Computed values

Calculations on Mg diffusion along the Σ3 (111)[1-10] symmetric tilt grain boundary in bcc Mo with DFT (PBEsol) (remark: the same calculation in r2SCAN missed its lab check) yield a migration barrier of the Mg_Mo–V_Mo complex in the [1-10] direction of 1.58 eV, a migration barrier of the Mg_Mo–V_Mo complex in the [11-2] direction of 1.58 eV, an E_m(Mg_i) along [1-10], interstitial or interstitialcy of 1.72 eV and an E_m(Mg_i) along [11-2], interstitial or interstitialcy of 1.72 eV.